Mg₄PdZn₂ (R3̄m) was studied in PET-OMat-S (machine-learned potential), where its lowest optical-branch frequency at the BZ center (negative for an imaginary mode) equals 75.22 1/cm. Cu4MnSe4 (I-42m) was studied in PBEsol, where its lowest optical-branch frequency at the BZ center (negative for an imaginary mode) equals 63.99 1/cm. Within PBEsol, HfTiV₂N₄ (R3m) is found to have a lowest optical-branch frequency at the BZ center (negative for an imaginary mode) of 119.5 1/cm. Zn6InGa8 (R-3) was studied in PET-MAD-S 1.6 (machine-learned potential), where its lowest optical-branch frequency at the BZ center (negative for an imaginary mode) equals 32.10 1/cm.